Calculated properties

wurtzite BeO (P63mc), (11-20) surface, 13.5 Å film by PBE0@PBE => ionization potential 9.0 eV